DFT results

Formula & Symmetry & System & Functional & Remark & Isotropic component of the ⁹¹Zr hyperfine tensor [MHz] \\
\hline
monoclinic zirconium oxide & P2₁/c & (Nb_Zr + Fᵢ) complex, charge -1, spin 1/2, about C1 symmetry, nucleus: Zr with 7 O at 2.05 to 2.30 Å, 3.38 Å from the atom with the most spin & r2SCAN on HSE06 geometries & hardly checked against measurements for such a metal; the isotropic part is numerically unsure by about 3 MHz; the isotropic part lacks core polarization; in a test radical the isotropic part was over 25% off the all-electron value & -3.84 \\